Computed values

We ran LAK with a full core hole on r2SCAN geometries on an O atom (neighbours In at 2.07 Å (which has 5 O), In at 2.07 Å (5 O), In at 2.09 Å (6 O)) in amorphous In-Ga oxide (In:Ga = 2:1) (defect-free, quenched sample 6, 1 eV broadening, energy scale calibrated to ZnO's measured peak) (remark: such values missed their lab check; a learned potential made the glass) and found that its X-ray absorption onset E_onset at the O K edge (0.25 Mb criterion) is 531.46 eV, its center of mass of the O K-edge XAS spectrum between 528 and 548 eV is 538.45 eV, its O K-edge XANES peak energy (peak 1 of 4) is 533.2 eV, its position of the 2nd of 4 oxygen K-edge absorption peaks is 538.4 eV, its oxygen K-edge NEXAFS peak position (3rd peak out of 4) is 543.8 eV and its 4th peak energy in O K-XANES (of 4 peaks) is 546.7 eV.
When interstitial Si in MgAl2O4 spinel [Fd-3m] is calculated with r²SCAN (remark: the spin is unsure; a lower state may be missing; the guest may have taken a host atom's site), the unpaired electron number in the q = +4 state is 0.0.
We ran DD-PBE0 on HSE06 geometries on As on Ge's site next to a vacancy of Ge in diamond-cubic Ge [Fd-3m] (at the measured lattice, charge -2, spin 1/2, about Cs symmetry, nucleus: Ge with 3 Ge at 2.48 to 2.53 Å, with the most spin, mean of 2 alike) (remark: probably depends on the cell's size; sensitive to the k-mesh) and found that its net spin within the atom's Voronoi cell is 0.133 electrons.
We ran r²SCAN on a Zn atom (bonded to 4 O; 2.58 Å from the defect) at interstitial H (charge -1; as a hydroxyl; nearest metals Zn at 2.6 Å, Zn at 2.7 Å, Ga at 2.7 Å, In at 2.8 Å and Ga at 2.9 Å) in amorphous In-Ga-Zn-O (In:Ga:Zn = 1:3:2) (remark: not checked against measurements; a learned potential made the glass; metals trap two of the electrons, and in HSE06 such forms are almost never as stable as charge +1; without the cell's charged background, about 0.2 eV higher per unit of positive charge; with the core hole its sign may differ) and found that its initial-state Zn 1s binding energy relative to the average for zinc in the defect-free film is 0.07 eV and its change in the atom's initial-state Zn 1s binding energy on introducing the defect is -0.10 eV.
When S on N's site next to interstitial F in wurtzite GaN [P63mc] (charge 0, Cs symmetry, local vibrational mode: the 5th highest of 7, in a phonon gap) is calculated with r²SCAN (remark: its lab check passed, but had no case like this), the Δω_harm (³²S → ³⁴S, one S at 2.35 Å from the defect F atom) is -2.9 cm⁻¹.
We ran LAK on r2SCAN geometries on an O atom (bonded to 2 In and 1 Zn; 2.89 Å from the defect) at an O vacancy holding one H (charge +1; as H on metal; the missing O was bonded to 3 In and 1 Zn; nearest metals In at 2.1 Å, In at 2.2 Å, Zn at 2.2 Å, In at 2.4 Å and Ga at 2.9 Å) in amorphous In-Ga-Zn oxide (In:Ga:Zn = 3:1:1) (remark: such values missed their lab check; a learned potential made the glass) and found that its ¹⁷O C_Q is 5.20 MHz.
We ran rev-vdW-DF2//r2SCAN+rVV10 on the reaction OH(surface) + 1/2 Cl2(g) → Cl(surface) + 1/2 O2(g) + 1/2 H2(g) on restructured amorphous Al₂O₃ bearing OH groups, of which 3.6 per nm² have been replaced with chlorine (1.11 nm² cell) (remark: not checked against measurements; a rebuilt layer, which a real surface needn't reach; one patch of a glass that a learned potential made) and found that its average ΔE of reaction over the coverage range from zero to the present coverage is 1.48 eV.
We ran binary-encounter-Bethe (BEB) theory on G0W0 levels//ωB97X-D3(BJ) on gaseous Mg(OAc)2 (name: bis(acetato)magnesium) (remark: not checked against measurements) and found that its Maxwellian electron-impact ionization rate coefficient at Te = 2 eV is 2e-16 m³/s, its Maxwellian electron-impact ionization rate coefficient at Te = 3 eV is 2.1e-15 m³/s, its Maxwellian electron-impact ionization rate coefficient at Te = 5 eV is 1.7e-14 m³/s and its Maxwellian electron-impact ionization rate coefficient at Te = 10 eV is 1e-13 m³/s.
When atomic Ta adsorbed on Si-terminated TaSi2(10-12) precovered with 3.9 Cl per nm² (1.53 nm² cell) is calculated with rev-vdW-DF2 (remark: an adsorbed state may be short-lived), the q_ads (Bader) is 0.53 e, the work function change upon adsorption, ΔΦ is 0.00 eV and the highest-frequency harmonic mode of the adsorbate is 150 cm⁻¹.
When a C atom (bonded to H and 2 C; one of 4 alike) of intact adsorbed MgCp2 on hydroxylated monoclinic ZrO2(-111), with 4.5 bridging OH per nm² (coverage 0.75 per nm²) is calculated with r2SCAN ΔSCF on r2SCAN+rVV10 geometries (remark: not checked against measurements; partly dissociated, with a bond stretched by over 18%; a bond of the surface opens), the C 1s binding energy shift relative to C bonded to H, 2 C and Mg in gas-phase MgCp2 is -2.11 eV, the initial-state contribution to the C 1s core-level shift relative to C bonded to H, 2 C and Mg in gaseous MgCp2 is -0.77 eV and the screening contribution to the C 1s CLS with respect to C bonded to H, 2 C and Mg in MgCp2(g) is -1.34 eV.
When a surface Si atom (bonded to 3 N, and to O of the adsorbate; 1.7 Å below the adsorbate-free surface's top heavy atom) beside reacted O2 (split into O (on Si) and H2NO (with NH2 from the slab, with no bond to the surface)) on β-Si₃N₄(10-10) surface with 4.5 NH₂ and 4.5 NH groups per nm² (coverage 0.76 per nm²) is calculated with r2SCAN on r2SCAN+rVV10 geometries (remark: other products may be lower), the atoms-in-molecules (AIM) charge on Si in the ground state is 3.10 e and the Si Bader charge (core-hole state, incl. hole charge) is 3.13 e.
When an intermediate formed when GaH(CH₃)₂ undergoes gas-phase ligand exchange with BH₃ to yield GaH₂(CH₃) and BH₂CH₃ (singlet, with both the old and the new bonds) is calculated with ωB97X-D3(BJ), the entropy relative to the separated reactants at 298 K and 1 bar is -156.6 J/(mol K), the additional inter-reactant Ga–B bond distance is 2.22 Å, the MBO(Ga–B) for the additional bond between reactants 1 and 2 is 0.31 and the net Hirshfeld charge on the first reactant moiety is 0.24 e.
When a C atom (in C4MoO4; bonded to O and Mo, and to 3 Ti of the surface; one of 3 alike) of reacted Mo(CO)6 (split into C4MoO4 (on Ti), C (on Ti), O (on Ti) and CO (on Ti)) on clean Ti(0001) surface (coverage 0.84 per nm²) is calculated with PBEsol ΔSCF on r2SCAN+rVV10 geometries (remark: not checked against measurements; other products may be lower), the C 1s core-level shift (work function of the adsorbate-free surface added) with respect to C bound to O and Mo in gaseous molybdenum hexacarbonyl is -4.63 eV.
We ran PBEsol on HSE06 geometries on Mg on Hf's site next to Zr on Hf's site in monoclinic HfO2 [P21/c] (charge -1, spin 1/2, about C1 symmetry) (remark: this charge is never the stable one) and found that its integrated spin density summed over all Hf sites is -0.03 electrons, its integrated spin density summed over all Mg sites is 0.00 electrons, its integrated spin density summed over all O sites is 1.04 electrons and its integrated spin density summed over all Zr sites is 0.00 electrons.
When the Be(Al) defect in InAl₃P₄ [P-43m, No. 215] (an ordered alloy) is calculated with HSE (remark: may be too deep; the host's gap may be too narrow; not checked against measurements), the (0/1-) acceptor level above the valence band is 0.26 eV and the (0/1-) acceptor level below the conduction band is 2.15 eV.
We ran PBEsol on HSE06 geometries on a regular As-As bond with added 2 H (charge 0; 1.2 Å into the In0.5Ga0.5As from the interface; nearest its centre are As at 1.2 Å, H at 1.4 Å and In at 2.5 Å) in a stack of Al2O3 on As-terminated In0.5Ga0.5As(001) (remark: atoms' shifts narrowly missed their lab check; one small model of the interface; the alloy is an ordered stand-in; atoms move off their sites) and found that its defect-induced Ga 2p core-level binding-energy shift without final-state effects, for an individual atom 4.2 Å from the defect centre is 0.05 eV, its defect-induced O 1s core-level binding-energy shift without final-state effects, for an individual atom 4.5 Å from the defect centre is 0.01 eV, its defect-induced As 3d core-level binding-energy shift without final-state effects, for an individual atom 4.7 Å from the defect centre is 0.13 eV, its defect-induced O 1s core-level binding-energy shift without final-state effects, for an individual atom 5.0 Å from the defect centre is 0.02 eV, its defect-induced Al 2p core-level binding-energy shift without final-state effects, for an individual atom 5.4 Å from the defect centre is 0.29 eV and its defect-induced As 3d core-level binding-energy shift without final-state effects, for an individual atom 5.5 Å from the defect centre is 0.13 eV.
When an O atom (bonded to 1 In and 3 Zn; 3.07 Å from the defect) at an O vacancy (charge 0; the missing O was bonded to 4 Zn; nearest metals Zn at 1.6 Å, Zn at 1.9 Å, Zn at 1.9 Å, Zn at 3.0 Å and In at 3.6 Å) in amorphous In-Ga-Zn-O (In:Ga:Zn = 1:1:4) is calculated with LAK on r2SCAN geometries (remark: such values missed their lab check; a learned potential made the glass), the ¹⁷O C_Q is -1.58 MHz.
When the gas-phase ion-pair formation e⁻ + GeH3(NMe2) → GeH3⁻ + NMe2⁺ (rearranged) + e⁻ is calculated with CCSD(T)//ωB97X-D3(BJ) (remark: not checked against measurements), the thermochemical threshold at 0 K is 7.21 eV.
We ran HSE on the B(N) defect in zinc-blende BN (charge +1, spin 1/2, about Cs symmetry, nucleus: B with 3 B at 1.60 to 1.73 Å, part of the defect and with the most spin) (remark: the ground state is unsure) and found that its net spin within the atom's Voronoi cell is 0.360 electrons, its s contribution to the site's PAW-sphere spin magnetisation is 0.012 electrons and its p contribution to the site's PAW-sphere spin magnetisation is 0.278 electrons.
When the reaction MoO2Cl2* + SiI3* → MoO2Cl* + SiClI3* on Si-terminated hexagonal MoSi2(10-11) is calculated with optB88-vdW//rev-vdW-DF2 (remark: the same calculation in rev-vdW-DF2 missed its lab check; the surface itself rearranges; an adsorbate has partly split; a lower path, on which other bonds change too, may exist), the activation energy relative to the separately adsorbed reactants is 2.06 eV.
We ran LAK on r2SCAN geometries on an O atom (bonded to 3 In; to 3 In and 1 Zn without the defect; 2.77 Å from the defect) at an O vacancy holding one H (charge +1; as H on metal; the missing O was bonded to 3 In and 1 Zn; nearest metals Zn at 2.0 Å, In at 2.3 Å, In at 2.4 Å, In at 2.8 Å and In at 2.8 Å) in amorphous In-Ga-Zn oxide (In:Ga:Zn = 5:1:6) (remark: such values missed their lab check; a learned potential made the glass) and found that its ¹⁷O C_Q is 4.17 MHz.
When the Naᵢ defect in MgZnO₂ [Pmc2₁, No. 26] (an ordered alloy) is calculated with r²SCAN, the net atomic charge of Na from Bader analysis, defect charge state +1 is 0.82 e.
We ran B3LYP-D4/C-PCM on the third transition state in the aqueous cleavage of the Si-O bond of Si(OH)3-OH by H3PO4 (1 further explicit water, etchant at 1 mol/L, associative path; at this point: Si-O breaks) and found that its Si-O bond distance (bond to the leaving group) is 2.327 Å and its magnitude of the imaginary wavenumber is 100 cm⁻¹.
We ran DD-RSH-CAM on the Br(O) defect in alpha-quartz GeO₂ (remark: a further charge may be stable; this method missed its lab check) and found that its lowest stable charge state is -1 e.
We ran optB86b-vdW on a bilayer of GaSe-type Ga2SSe (S-Ga-Ga-Se from the bottom) on GaSe in AbbA BccB stacking (sites lettered from the bottom, anions in capitals, strained to a common lattice) (remark: not checked against measurements; sensitive to the choice of valence shells) and found that its interlayer distance between facing atomic planes is 3.151 Å.
When the Zn(Cd) defect in Mg₃CdTe₄ [P-43m, No. 215] (an ordered alloy) is calculated with r2SCAN+rVV10, the net atomic charge of Zn from Bader analysis, defect charge state 0 is 0.64 e.
When the reactant complex of the gas-phase ligand exchange AlHCl2 + AlH3 → AlH2Cl + AlH2Cl (singlet) is calculated with ωB97X-D3(BJ), the entropy relative to the separated reactants at 298 K and 1 bar is -149.2 J/(mol K), the internuclear distance R(Al–Al) of the extra bond between the two reacting species is 2.56 Å, the MBO(Al–Al) for the extra bond between the two reactants is 0.40, the additional inter-reactant H–Al bond distance is 1.75 Å, the MBO(H–Al) for the additional bond between reactants 1 and 2 is 0.45 and the net Hirshfeld charge on the first reactant moiety is -0.05 e.
We ran HSE06 ΔSCF on r2SCAN+rVV10 geometries on an O atom (bonded to C; accepting 3 H bonds from O) of intact adsorbed hexafluoroacetylacetone (enol) on hydroxylated hexagonal La2O3(0001), with 10.0 OH per nm² (coverage 0.83 per nm²) (remark: its lab check passed, but had no case like this; one of several forms of this termination; the surface is metastable, as it has a lower form; the substrate's O line converged slowly; a bond of the surface opens; a little less sure, as it converged slowly) and found that its O 1s BE shift from the substrate signal is 2.59 eV.
When a Ga atom (bonded to 5 O; 2.99 Å from the defect) at interstitial H (charge +1; as a hydroxyl; nearest metals Ga at 2.4 Å, Ga at 2.5 Å, In at 2.7 Å, Ga at 2.9 Å and Ga at 3.0 Å) in amorphous In-Ga-Zn-O (In:Ga:Zn = 2:3:1) is calculated with r²SCAN (remark: such values missed their lab check; a learned potential made the glass), the ⁷¹Ga QCC (C_Q) is 19.0 MHz and the EFG tensor asymmetry is 0.07.
When gaseous GaCl2(OSiH3) (name: dichloro(siloxo)gallium) is calculated with G0W0@ωB97X-D3(BJ)//ωB97X-D3(BJ) (remark: not checked against measurements), the ionization energy of occupied level 8, counted from the highest, degenerate levels grouped is 14.6 eV, the ionization energy of occupied level 9, counted from the highest, degenerate levels grouped is 16.3 eV, the ionization energy of occupied level 10, counted from the highest, degenerate levels grouped is 18.6 eV, the ionization energy of occupied level 11, counted from the highest, degenerate levels grouped is 25.1 eV, the ionization energy of occupied level 12, counted from the highest, degenerate levels grouped is 25.6 eV and the ionization energy of occupied level 13, counted from the highest, degenerate levels grouped is 27.7 eV.
When acid hydrolysis of the Ti–O bond in the TiO₂ cluster model Ti(OH)₃-OTi(OH)₃ by aqueous H₃O⁺ (3 further explicit waters, etchant at 1 mol/L, hydrolysis) is calculated with B3LYP-D4/C-PCM (remark: this method missed its lab check; the metal has fewer neighbors than in many solids, so may react far more easily than its film; the metal may hold too few waters; ωB97M-V's barriers on metals are below measured ones; forms with a further bridge, which can be much lower, were left out), the rise in G at 25 °C evaluated between the same two points as the ωB97M-V barrier is 50.1 kJ/mol.
We ran optB88-vdW//rev-vdW-DF2 on HCHO* dissociation to HCO* + H* on C₆H₆/Mo(110) with 1.7 C₆H₆ species/nm² (1.75 nm² cell) (remark: the same calculation in rev-vdW-DF2 missed its lab check on clean surfaces' barriers) and found that its activation energy from the adsorbed reactant is 0.41 eV and its reverse activation energy relative to the separately adsorbed products is 0.88 eV.